Calculated properties

[EAM (force field)] Ni-Au-Cu compound Ni2AuCu3 in P4/mmm (remark: doubtful: it relaxed to a cell whose proportions differ from the given one's by over 8%; without LO-TO splitting): highest-frequency Γ mode without LO–TO splitting = 244 cm-1
[PBEsol] CaHfNb2B8 (calcium hafnium niobium boride) in Immm (remark: without LO-TO splitting): highest-frequency Γ mode without LO–TO splitting = 808 cm-1
[r2SCAN] Al2NP in Pmn21 (remark: without LO-TO splitting): highest-frequency Γ mode without LO–TO splitting = 641 cm-1
[r2SCAN] Ti-Ni-Cu-Al compound TiNiCuAl in F-43m, -1% (001) biaxial strain (remark: without LO-TO splitting): highest-frequency Γ mode without LO–TO splitting = 326 cm-1
[r2SCAN] HgGeCl6 in R-3 (remark: without LO-TO splitting): highest-frequency Γ mode without LO–TO splitting = 312 cm-1
[PBEsol] AuSiAs in R3m (remark: without LO-TO splitting): highest-frequency Γ mode without LO–TO splitting = 486 cm-1
[LDA] TaTe2H in R3m (remark: without LO-TO splitting): highest-frequency Γ mode without LO–TO splitting = 1022 cm-1
[LDA] BSe (boron monoselenide) in R-3m (remark: without LO-TO splitting): highest-frequency Γ mode without LO–TO splitting = 1051 cm-1
[PBEsol] In3Al3As2Sb4 in P3m1 (remark: without LO-TO splitting): highest-frequency Γ mode without LO–TO splitting = 345 cm-1
[HSE06] Al2TaC3 (aluminum tantalum carbide) in P-3m1, +2% (10-10) biaxial strain (remark: without LO-TO splitting): highest-frequency Γ mode without LO–TO splitting = 696 cm-1
[HSE06] SrAlGaB2O7 in R3, -1.5% (0001) biaxial strain (remark: without LO-TO splitting): highest-frequency Γ mode without LO–TO splitting = 1319 cm-1
[HISS] AgHfVO5 (silver hafnium vanadium oxide) in C2/c (remark: without LO-TO splitting): highest-frequency Γ mode without LO–TO splitting = 977 cm-1
[r2SCAN] Sc2AlGaN4 in R3m (remark: without LO-TO splitting): highest-frequency Γ mode without LO–TO splitting = 729 cm-1
[MACE-MPA-0 (machine-learned potential)] Ba2SnNbO6 (barium tin niobium oxide) in Fm-3m (remark: without LO-TO splitting): highest-frequency Γ mode without LO–TO splitting = 408 cm-1
[HSE06] Ti2AlN MAX phase (remark: without LO-TO splitting): highest-frequency Γ mode without LO–TO splitting = 617 cm-1
[HSE06] V-Mn-Ga compound VMnGa in I4mm, uniaxial strain ε = -0.75% along [001] (remark: without LO-TO splitting): highest-frequency Γ mode without LO–TO splitting = 400 cm-1
[r2SCAN] ZnNbF6 (zinc niobium fluoride) in P312, at 15 GPa (remark: without LO-TO splitting): highest-frequency Γ mode without LO–TO splitting = 673 cm-1
[r2SCAN] Be-Ir-In compound Be4IrIn in F-43m (remark: without LO-TO splitting): highest-frequency Γ mode without LO–TO splitting = 682 cm-1
[PBEsol] Rb4AuBr3 (rubidium gold bromide) in Cmmm, using the Cs4AuBr3 cell parameters (remark: without LO-TO splitting): highest-frequency Γ mode without LO–TO splitting = 76 cm-1
[r2SCAN] ordered Mg0.875Cd0.125O in R-3m (remark: without LO-TO splitting): highest-frequency Γ mode without LO–TO splitting = 697 cm-1
[MACE-MPA-0 (machine-learned potential)] PbHgSnS3 (lead mercury tin sulfide) in P3m1 (remark: without LO-TO splitting): highest-frequency Γ mode without LO–TO splitting = 227 cm-1
[r2SCAN] Sn2PbSi (tin lead silicide) in I-42d (remark: without LO-TO splitting): highest-frequency Γ mode without LO–TO splitting = 324 cm-1
[r2SCAN] TiBiS2 (titanium bismuth sulfide) in P-6m2, +3.6% shear, axes [11-20] and [0001] (remark: without LO-TO splitting): highest-frequency Γ mode without LO–TO splitting = 390 cm-1
[r2SCAN] RbNa2Sc3S6 (rubidium sodium scandium sulfide) in Cm (remark: without LO-TO splitting): highest-frequency Γ mode without LO–TO splitting = 348 cm-1
[r2SCAN] ScInAl2O6 (scandium indium aluminum oxide) in P-3m1 (remark: without LO-TO splitting): highest-frequency Γ mode without LO–TO splitting = 799 cm-1
[PBEsol] TiCo2P2 (titanium cobalt phosphide) in P-3m1 (remark: without LO-TO splitting): highest-frequency Γ mode without LO–TO splitting = 434 cm-1
[r2SCAN] ZrTaNb2Ge2 (zirconium tantalum niobium germanide) in P4mm (remark: without LO-TO splitting): highest-frequency Γ mode without LO–TO splitting = 310 cm-1
[r2SCAN+rVV10] Sn2PtSSe5 in P3m1 (remark: without LO-TO splitting): highest-frequency Γ mode without LO–TO splitting = 309 cm-1
[MEAM (force field)] Mo-Pt compound MoPt2 in Immm, ε = -1.5% along [100], all other strain components zero (remark: without LO-TO splitting): highest-frequency Γ mode without LO–TO splitting = 212 cm-1
[SevenNet-l3i5 (machine-learned potential)] Cs5AuO2Se in P4/mmm, using the Cs5AuO2Te cell parameters (remark: without LO-TO splitting): highest-frequency Γ mode without LO–TO splitting = 525 cm-1
[HSE06] Zn7S3Te4 in Imm2, +3% shear strain between [001] and [100] (remark: without LO-TO splitting): highest-frequency Γ mode without LO–TO splitting = 320 cm-1
[vdW-DF3-opt2] Hf3Te2Se in R32 (remark: without LO-TO splitting): highest-frequency Γ mode without LO–TO splitting = 198 cm-1